Simulation summary

| Formula | Symmetry | Case | Theory | Calculated band gap [eV] |
|---|---|---|---|---|
| ZrCo5 | F-43m | -3.6% uniaxial strain along [111] | HSE06 | 0.0 |
| IrNi$_3$Ag$_6$Al$_2$ | P3m1, no. 156 | - | HSE06 | 0.0 |
| CrPtF$_6$ | P$\bar{1}$, no. 2 | - | HSE06 | 2.8 |
| Ta$_5$VPt$_2$ | P$\bar{4}$m2, no. 115 | ferromagnetic | HSE06 | 0.0 |
| TiNi2Al5 | Cm | - | HSE12s | 0.0 |
| C$_{14}$H$_{10}$N$_4$S$_4$ | C2/m, no. 12 | [001] axis strained uniaxially by -1.2% | rVV10 | 0.0 |
| Hf$_2$Co$_4$MgZn | Amm2, no. 38 | - | PBEsol | 0.0 |
| TiCr$_2$Ag$_9$ | P4/mmm, no. 123 | cell parameters taken from TiCr$_2$Pt$_9$ | r2SCAN | 0.0 |